DFT results

| Crystal | Method | Result |
|---|---|---|
| Cr5B3(001)/FePt(001) | r²SCAN+rVV10 | shortest nearest-neighbour distance across the interface 2.41 Å; work function of Cr5B3 minus that of FePt -0.155 eV |
| Au(100)/YNiBi(100) | r²SCAN+rVV10 | shortest nearest-neighbour distance across the interface 2.55 Å; interfacial dipole shift 1.55 eV |
| ZrS(001)/SrZnF4(001) | r²SCAN+rVV10 | shortest nearest-neighbour distance across the interface 2.30 Å; interfacial dipole shift 0.287 eV |
| TaRu(101)/LiNbO3(11-20) | r²SCAN+rVV10 | shortest nearest-neighbour distance across the interface 1.89 Å |
| Ta(100)/monoclinic HfZrO4(001) [ferroelectric hafnia (100)] | r²SCAN+rVV10 | shortest nearest-neighbour distance across the interface 2.07 Å; interfacial dipole shift 0.140 eV |
| VB(010)/Ba2ZnAs2(010) | r²SCAN+rVV10 | shortest nearest-neighbour distance across the interface 2.33 Å; interfacial dipole shift 2.04 eV |
| tetragonal MoO2(100)/AlN(11-20) | r²SCAN+rVV10 | shortest nearest-neighbour distance across the interface 1.75 Å; interfacial dipole shift 1.70 eV |
| Al(110)/GeSe(001), fit 3 | r²SCAN+rVV10 | shortest nearest-neighbour distance across the interface 2.51 Å; interfacial dipole shift -0.460 eV |